the gas-phase dissociation GaMe2(iBu) → GaMe2 + iBu / r2SCAN-D4//ωB97X-D3(BJ) (remark: not checked against measurements) / dissociation energy at 0 K: 2.83 eV
cleavage of the SiH2Cl–I bond in gas-phase SiH2ClI / B2GP-PLYP-D3(BJ)//ωB97X-D3(BJ) (remark: not checked against measurements) / dissociation energy at 0 K: 3.14 eV
cleavage of the RuClBr–Cl bond in gas-phase RuCl2Br / ωB97M-V//ωB97X-D3(BJ) (remark: not checked against measurements) / dissociation energy at 0 K: 2.38 eV
gas-phase dissociation n-C6H14 → nPr + nPr, parent molecule: hexane / PBE0-D3(BJ)//ωB97X-D3(BJ) (remark: not checked against measurements) / dissociation energy at 0 K: 3.59 eV
cleavage of the WO–Br bond in gas-phase WOBr / r2SCAN-D4//ωB97X-D3(BJ) (remark: not checked against measurements; a ground state's spin is unsure) / dissociation energy at 0 K: 4.36 eV
cleavage of the CHF2CH2CF2–F bond in gas-phase CF3CH2CHF2, parent molecule: 1,1,1,3,3-pentafluoropropane / r2SCAN-D4//ωB97X-D3(BJ) (remark: not checked against measurements) / dissociation energy at 0 K: 5.23 eV
gas-phase dissociation SiCl2(OMe) → SiCl2 + OCH3 / PBE0-D3(BJ)//ωB97X-D3(BJ) (remark: not checked against measurements) / dissociation energy at 0 K: 3.00 eV
cleavage of the TiHCl–Cl bond in gas-phase TiHCl2 / CCSD(T)//ωB97X-D3(BJ) (remark: not checked against measurements) / dissociation energy at 0 K: 4.77 eV
cleavage of the InCl(NC4H8)–Cl bond in gas-phase InCl2(NC4H8), ligand: pyrrolidino / B2GP-PLYP-D3(BJ)//ωB97X-D3(BJ) (remark: not checked against measurements) / dissociation energy at 0 K: 3.56 eV
the gas-phase dissociation Ta(NtBu)(NMe2) → Ta(NMe2) + NtBu / r2SCAN-D4//ωB97X-D3(BJ) (remark: not checked against measurements) / dissociation energy at 0 K: 5.76 eV
gas-phase dissociation TeH(tBu) → Te(tBu) + H / ωB97M-V//ωB97X-D3(BJ) (remark: not checked against measurements) / dissociation energy at 0 K: 2.70 eV
cleavage of the RuH2–O bond in gas-phase Ru(O)H2 / B2GP-PLYP-D3(BJ)//ωB97X-D3(BJ) (remark: not checked against measurements) / dissociation energy at 0 K: 5.31 eV
gas-phase dissociation NbEtF4 → NbF4 + C2H5 / PBE0-D3(BJ)//ωB97X-D3(BJ) (remark: not checked against measurements) / dissociation energy at 0 K: 2.14 eV
the gas-phase dissociation TiCl → Ti + Cl / ωB97M-V//ωB97X-D3(BJ) (remark: not checked against measurements; a ground state's spin is unsure) / dissociation energy at 0 K: 4.33 eV
the gas-phase dissociation SiO → Si + O / PBE0-D3(BJ)//ωB97X-D3(BJ) (remark: not checked against measurements) / dissociation energy at 0 K: 7.83 eV
gas-phase dissociation IrMe(CO) → IrMe + CO / ωB97M-V//ωB97X-D3(BJ) (remark: not checked against measurements; unsure, as CCSD(T) disagrees; includes a large, rough spin-orbit shift) / dissociation energy at 0 K: 1.88 eV
cleavage of the VBr3–Br bond in gas-phase VBr4 / PBE0-D3(BJ)//ωB97X-D3(BJ) (remark: not checked against measurements) / dissociation energy at 0 K: 2.43 eV
the gas-phase dissociation Te(SiMe3) → Te + SiMe3 / PBE0-D3(BJ)//ωB97X-D3(BJ) (remark: not checked against measurements) / dissociation energy at 0 K: 2.93 eV
gas-phase dissociation MoCp2Cl → MoCp2 + Cl / ωB97M-V//ωB97X-D3(BJ) (remark: not checked against measurements) / dissociation energy at 0 K: 3.49 eV
gas-phase dissociation HfCl(NMe2) → Hf(NMe2) + Cl / CCSD(T)//ωB97X-D3(BJ) (remark: not checked against measurements; the spin-orbit correction may lower a closed shell slightly too much) / dissociation energy at 0 K: 5.27 eV
the gas-phase dissociation GaCl2(PH3) → GaCl(PH3) + Cl / CCSD(T)//ωB97X-D3(BJ) (remark: not checked against measurements) / dissociation energy at 0 K: 2.28 eV
gas-phase dissociation Sb(OMe) → Sb + OCH3 / B2GP-PLYP-D3(BJ)//ωB97X-D3(BJ) (remark: not checked against measurements) / dissociation energy at 0 K: 2.51 eV
gas-phase dissociation SiMe2(OMe)2 → SiMe2(OMe) + OCH3 / r2SCAN-D4//ωB97X-D3(BJ) (remark: not checked against measurements) / dissociation energy at 0 K: 4.84 eV
cleavage of the Fe(CO)–Br bond in gas-phase FeBr(CO) / r2SCAN-D4//ωB97X-D3(BJ) (remark: not checked against measurements; a ground state's spin is unsure) / dissociation energy at 0 K: 4.31 eV